Calculated properties

Co3 Ge1 Ir1 Si3 [R3], uniaxial [11-20] strain of +3%, laterally clamped by PBEsol → strain energy per atom 10.70 meV/atom, uniaxial stress (tension positive) 9.473 GPa
Hf1 O2 [Pbca], under biaxial strain of +2.4% in the (001) plane, other dimensions fixed by SevenNet-0 (machine-learned potential) → strain energy per atom 19.39 meV/atom, average in-plane stress (tensile positive) 10.58 GPa
Ru1 S1 Te1 [Cm], biaxially strained by +2% in the (001) plane by SevenNet-l3i5 (machine-learned potential) → strain energy per atom 5.393 meV/atom, average in-plane stress (tensile positive) 2.145 GPa
tetragonal perovskite SrSnO3, under uniaxial strain of +1.5% in the [001] direction by PBEsol → strain energy per atom 2.026 meV/atom, uniaxial stress (tension positive) 3.370 GPa
Ti4CN [I-4m2], +1% uniaxial strain along [100] by GFN1-xTB (tight binding) → strain energy per atom 0.685 meV/atom, uniaxial stress (tension positive) 1.682 GPa
moganite (SiO2) [C2/c], uniaxial [001] strain of +2%, laterally clamped by Vashishta (force field) → strain energy per atom 0.962 meV/atom, uniaxial stress (tension positive) 1.182 GPa
GaAl2Sb2As [P3m1], +3% biaxial strain in the (10-10) plane by r²SCAN → strain energy per atom 18.05 meV/atom, average in-plane stress (tensile positive) 3.452 GPa
Ga1 N3 Sc2 [I4/mmm], under uniaxial strain of -1.2% in the [001] direction by PET-OMat-S (machine-learned potential) → strain energy per atom 1.276 meV/atom, uniaxial stress (tension positive) -3.114 GPa
Hg1 In1 [R-3m], biaxially strained by +2.4% in the (0001) plane by PBEsol (remark: doubtful) → strain energy per atom 4.789 meV/atom
Ga1 In3 N6 Sc2 [Cm], biaxially strained by +1.2% in the (001) plane by PET-MAD-S 1.6 (machine-learned potential) → strain energy per atom 3.623 meV/atom, average in-plane stress (tensile positive) 3.996 GPa
zinc-blende CdTe, biaxially strained by -1% in the (110) plane by PBE → strain energy per atom 1.426 meV/atom, average in-plane stress (tensile positive) -0.628 GPa
Ni6GaBi [Pmm2], +4.5% biaxial strain in the (010) plane by PET-OMat-S (machine-learned potential) → strain energy per atom 30.44 meV/atom, average in-plane stress (tensile positive) 8.788 GPa